Computed values

HSE06-D3(BJ)//r²SCAN+rVV10 run on β-Si3N4(0001) slab carrying 6.0 OH and 6.0 NH surface groups per nm², reaction Mo(C6H6)2 → Mo(C6H6)* + C6H6, 1.50 nm² cell (remark: r2SCAN+rVV10 missed its lab check on barriers; a lower path may exist; a structure isn't fully relaxed; from a constrained structure, not a true saddle; the slab has a lower form) finished: energy of the transition state with respect to the separated reactants = 2.11 eV
r²SCAN+rVV10 run on bare W(110) slab, reaction HfCp2Me2 → Hf(C5H5)2Me* + Me* (HfCp2Me2 = bis(cyclopentadienyl)dimethylhafnium) at a full inhibitor layer of pyridine (bound by pyridine → C5H4N* + ½ H2; 4.7 per nm²), 1.48 nm² cell (remark: not checked against measurements; a higher saddle may lie on the way; the reference layer relaxed to a lower form) finished: energy of the transition state with respect to the separated reactants = 2.73 eV, transition-state energy relative to the adsorbed state = 3.42 eV, ETS(inhibited) − ETS(uninhibited), each at its best site = 5.14 eV
rev-vdW-DF2//r²SCAN+rVV10 run on bare Ru(0001) slab, reaction [C5H6O2]H* + Ru(EtCp)2 → [C5H6O2]Ru(EtCp)* + EtCpH (Ru(EtCp)2 = bis(ethylcyclopentadienyl)ruthenium) at a full inhibitor layer of acetylacetone (enol) (bound by Hacac → C5H7O2* + ½ H2; 2.5 per nm²), 1.57 nm² cell (remark: not checked against measurements) finished: energy of the transition state with respect to the separated reactants = 1.97 eV, transition-state energy relative to the adsorbed state = 2.81 eV, energy of the adsorbed products relative to the separated reactants = 0.89 eV, ΔE_rxn (separated reactants → separated products) = 2.26 eV
optB88-vdW//r²SCAN+rVV10 run on methylated amorphous SiO2 as a model for SiOCH, with 2.8 Si–CH3 nm⁻² and 1.4 OH nm⁻², reaction [C2H3O2]* + Ru(chd)(CO)3 → [C2H3O2]Ru(chd)(CO)2* + CO (Ru(chd)(CO)3 = tricarbonyl(1,3-cyclohexadiene)ruthenium) at a full inhibitor layer of acetic acid (bound by AcOH + OH* → C2H3O2* + H2O; 0.7 per nm²), 1.45 nm² cell (remark: not checked against measurements; an unconfirmed saddle; one patch of a glass that a learned potential made; the slab may have a lower form) finished: energy of the transition state with respect to the separated reactants = 1.05 eV, transition-state energy relative to the adsorbed state = 1.82 eV
rev-vdW-DF2//r²SCAN+rVV10 run on bare Mo(110) slab, reaction MoCp2H2 → MoH(C5H5)2* + H* (MoCp2H2 = bis(cyclopentadienyl)dihydridomolybdenum) at a full inhibitor layer of acetic acid (bound by AcOH → C2H3O* + O* + ½ H2; 3.9 per nm²), less one molecule per cell,, 1.54 nm² cell (remark: not checked against measurements; a higher saddle may lie on the way; an unconfirmed saddle; the inhibitors move aside, over an unknown barrier) finished: energy of the transition state with respect to the separated reactants = -0.38 eV, transition-state energy relative to the adsorbed state = 0.61 eV, ETS(inhibited) − ETS(uninhibited), each at its best site = 2.54 eV
r²SCAN+rVV10 run on NH2/OH/NH-terminated amorphous Si2N2O (1.7, 3.4 and 3.4 groups/nm², respectively), reaction N-H* + SiHCl3 → N-SiHCl2* + HCl, 1.18 nm² cell (remark: this method missed its lab check on barriers; its edge-sharing tetrahedra may be unusually reactive; one patch of a glass that a learned potential made; the slab has a lower form) finished: energy of the transition state with respect to the separated reactants = -0.03 eV
optB88-vdW//r²SCAN+rVV10 run on a-Al2O3 with an OH site density of 7.2 sites/nm², reaction [C2H3O2]* + Mo(CO)6 → [C2H3O2]Mo(CO)5* + CO at a full inhibitor layer of acetic acid (bound by AcOH + OH* → C2H3O2* + H2O; 5.4 per nm²), less one molecule per cell,, 1.11 nm² cell (remark: not checked against measurements; one patch of a glass that a learned potential made; the reference layer relaxed to a lower form; the slab has a lower form) finished: energy of the transition state with respect to the separated reactants = 0.33 eV, transition-state energy relative to the adsorbed state = 1.21 eV, energy of the adsorbed products relative to the separated reactants = -0.06 eV, ΔE_rxn (separated reactants → separated products) = -0.11 eV
PBE0-D3(BJ) on r²SCAN+rVV10 geometries run on a-SiC:H with 42 at.% H (modeled as Si40C44H60), reaction Si-Si + HCl → Si-Cl + H-Si of one molecule with one Si-Si bond, at one 2.4 Å bond picked as typical, with the attacked Si bonded to 1 H, 1 C and 2 Si, and the leaving Si to 3 C and 1 Si at angles of 89°, 111° and 119° to the bond (remark: barely checked against measurements; the glass is a bond-switching model; other bonds change too; probably about 0.2 eV too low, to judge by coupled cluster on molecules; the highest of 2 saddles) finished: transition state energy ETS (referenced to the free gas and pristine glass) = 1.35 eV, ETS − E(lowest state of the molecule beside the bond) = 1.60 eV